First-principles data

[HSE06 on r2SCAN geometries] a-In-Zn-O (cation ratio In:Zn = 1:3), Zn atom (bonded to 4 O; 3.62 Å from the defect) at an O vacancy (charge 0; the missing O was bonded to 2 In and 2 Zn; nearest metals In at 1.4 Å, Zn at 2.1 Å, In at 2.7 Å, Zn at 3.2 Å and Zn at 3.3 Å) (remark: such values missed their lab check; a learned potential made the glass; includes a lasting rearrangement of the glass): C_Q(⁶⁷Zn) = 17.0 MHz
[r²SCAN] amorphous InGaZnO4 (a-InGaZnO4), Zn atom (neighbours O at 2.00, 2.12, 2.14 and 2.15 Å; H at 1.72 Å; nearest metal In at 3.07 Å; 1.72 Å from the defect) at an O vacancy holding two H (charge +2; as one H on metal and a hydroxyl; the missing O was bonded to 2 Ga and 1 Zn; nearest metals Ga at 2.0 Å, Zn at 2.1 Å, Ga at 2.5 Å, Ga at 3.1 Å and In at 3.4 Å) (remark: such values missed their lab check; a learned potential made the glass): C_Q(⁶⁷Zn) = 17.4 MHz, electric-field-gradient (EFG) asymmetry η = 0.67
[HSE06 on r2SCAN geometries] amorphous In-Ga-Zn oxide (In:Ga:Zn = 2:2:1), Zn atom (bonded to 4 O at 1.86 to 2.15 Å), defect-free, quenched sample 8 (remark: such values missed their lab check; a learned potential made the glass): C_Q(⁶⁷Zn) = 31.6 MHz
[r²SCAN] amorphous In-Zn oxide (In:Zn = 1:5), Zn atom (bonded to 4 O at 1.92 to 2.06 Å) (the higher in coupling of 2 such), defect-free, quenched sample 1 (remark: such values missed their lab check; a learned potential made the glass): C_Q(⁶⁷Zn) = 26.4 MHz, electric-field-gradient (EFG) asymmetry η = 0.71
[r²SCAN] amorphous multicomponent oxide with In, Ga and Zn cations in a mole ratio of 1:3:6, Zn atom (bonded to 4 O; 2.51 Å from the defect) at interstitial H (charge -1; as a hydroxyl; nearest metals Zn at 2.5 Å, Zn at 2.6 Å, In at 2.7 Å, Ga at 3.0 Å and Zn at 3.0 Å) (remark: such values missed their lab check; a learned potential made the glass; it may ionize in a larger cell; metals trap two of the electrons, and in HSE06 such forms are almost never as stable as charge +1; includes a lasting rearrangement of the glass): C_Q(⁶⁷Zn) = 26.0 MHz, electric-field-gradient (EFG) asymmetry η = 0.79
[LAK on r2SCAN geometries] amorphous multicomponent oxide with In, Ga and Zn cations in a mole ratio of 4:2:3, Zn atom (bonded to 4 O; 3.52 Å from the defect) at an O vacancy holding two H (charge 0; as two H on metals; the missing O was bonded to 3 In and 1 Zn; nearest metals Zn at 2.1 Å, In at 2.2 Å, In at 2.3 Å, In at 2.5 Å and Zn at 3.1 Å) (remark: such values missed their lab check; a learned potential made the glass): C_Q(⁶⁷Zn) = -21.0 MHz
[HSE06 on r2SCAN geometries] amorphous In-Ga-Zn oxide (In:Ga:Zn = 2:1:2), Zn atom (bonded to 5 O; 2.69 Å from the defect) at interstitial H (charge -1; as a hydroxyl; nearest metals Ga at 2.4 Å, Zn at 2.4 Å, Zn at 2.6 Å, Zn at 2.7 Å and Zn at 2.9 Å) (remark: such values missed their lab check; a learned potential made the glass; metals trap two of the electrons, and in HSE06 such forms are almost never as stable as charge +1; includes a lasting rearrangement of the glass): C_Q(⁶⁷Zn) = -20.3 MHz
[r²SCAN] amorphous multicomponent oxide with In, Ga and Zn cations in a mole ratio of 5:1:6, Zn atom (bonded to 5 O; 3.02 Å from the defect) at interstitial H (charge +1; as a hydroxyl; nearest metals In at 2.5 Å, In at 2.7 Å, In at 2.7 Å, Zn at 2.8 Å and Zn at 3.0 Å) (remark: such values missed their lab check; a learned potential made the glass): C_Q(⁶⁷Zn) = -21.9 MHz, electric-field-gradient (EFG) asymmetry η = 0.33
[LAK on r2SCAN geometries] amorphous multicomponent oxide with In, Ga and Zn cations in a mole ratio of 1:1:2, Zn atom (bonded to 3 O; 3.24 Å from the defect) at an O vacancy holding one H (charge -1; as H on metal; the missing O was bonded to 2 Ga and 1 Zn; nearest metals Ga at 1.6 Å, Zn at 2.0 Å, In at 3.0 Å, Zn at 3.2 Å and Zn at 3.4 Å) (remark: such values missed their lab check; a learned potential made the glass; it may ionize in a larger cell; metals trap two of the electrons, and in HSE06 such forms are almost never as stable as charge +1; includes a lasting rearrangement of the glass; the sign means little, as η is near 1): C_Q(⁶⁷Zn) = 47.7 MHz
[r²SCAN] a-In-Zn-O (cation ratio In:Zn = 1:2), Zn atom (bonded to 4 O; 3.78 Å from the defect) at an O vacancy holding two H (charge 0; as two H on metals; the missing O was bonded to 2 In and 2 Zn; nearest metals Zn at 1.9 Å, In at 2.1 Å, In at 2.2 Å, Zn at 3.0 Å and Zn at 3.3 Å) (remark: such values missed their lab check; a learned potential made the glass): C_Q(⁶⁷Zn) = 19.2 MHz, electric-field-gradient (EFG) asymmetry η = 0.57
[r²SCAN] a-In-Zn-O (cation ratio In:Zn = 1:1), Zn atom (bonded to 4 O and 1 H; to 4 O without the defect; 1.93 Å from the defect) at interstitial H (charge -1; as H on metal; nearest metals In at 1.8 Å, Zn at 1.9 Å, In at 2.5 Å, In at 2.8 Å and Zn at 2.8 Å) (remark: such values missed their lab check; a learned potential made the glass; usually not the lowest form at this charge): C_Q(⁶⁷Zn) = 15.1 MHz, electric-field-gradient (EFG) asymmetry η = 0.59
[HSE06 on r2SCAN geometries] amorphous In-Ga-Zn oxide (In:Ga:Zn = 1:1:4), Zn atom (bonded to 4 O; 2.32 Å from the defect) at interstitial H (charge +1; as a hydroxyl; nearest metals Zn at 2.3 Å, Zn at 2.4 Å, Zn at 2.4 Å, Zn at 2.6 Å and Zn at 2.7 Å) (remark: such values missed their lab check; a learned potential made the glass; includes a lasting rearrangement of the glass): C_Q(⁶⁷Zn) = -14.5 MHz
[r²SCAN] a-Ga-Zn-O (cation ratio Ga:Zn = 1:5), Zn atom (bonded to 3 O at 1.82 to 1.93 Å), quenched structure 2, no defects (remark: such values missed their lab check; a learned potential made the glass): C_Q(⁶⁷Zn) = 53.8 MHz, electric-field-gradient (EFG) asymmetry η = 0.54
[HSE06 on r2SCAN geometries] a-Ga-Zn-O (cation ratio Ga:Zn = 1:2), Zn atom (bonded to 4 O; 3.97 Å from the defect) at interstitial H (charge -1; as a hydroxyl; nearest metals Ga at 2.3 Å, Zn at 2.3 Å, Zn at 2.4 Å, Zn at 2.6 Å and Zn at 2.7 Å) (remark: such values missed their lab check; a learned potential made the glass; metals trap two of the electrons, and in HSE06 such forms are almost never as stable as charge +1; includes a lasting rearrangement of the glass): C_Q(⁶⁷Zn) = 36.3 MHz